| formula | theory | remark | formation energy in the neutral charge state (W-rich, bcc Nb and Cl2 gas as the Nb and Cl reservoirs) [eV] | formation energy in the neutral charge state (S-rich, bcc Nb and Cl2 gas as the Nb and Cl reservoirs) [eV] |
|---|---|---|---|---|
| adjacent substitutional niobium (on the tungsten site) and chlorine (on the sulfur site) in free-standing monolayer 2H-WS2 | rev-vdW-DF2 | a lower bound, as the guest's own compounds aren't counted; not checked against measurements | -2.16 | -3.41 |